PET-OMAD-S (machine-learned potential) run on RbLiZnF6 [P312] (remark: without LO-TO splitting) finished: highest zone-center phonon = 471 cm-1
GGA-PBEsol run on CdPbSe2 [Pmc21] finished: hole mass (harmonic mean over directions) = 0.553 m_e